Within DFT-LDA, lutetium-doped HfO2 in the polar Pca2_1 phase, Lu on 6.25% of cation sites with compensating V_O on 1.56% of O sites (Hf30Lu2O63 SQS (one configuration), (111) film strained biaxially by 0%, collective polarization reversal with role reversal of polar and spacer layers) (remark: the same calculation in r2SCAN+rVV10 missed its lab check; real films switch at far lower fields) is found to have an intrinsic coercive field for forward switching, from the steepest slope of the energy path of 14.3 MV/cm and an intrinsic coercive field from max. dE/dP along the path, backward switching of 12.6 MV/cm.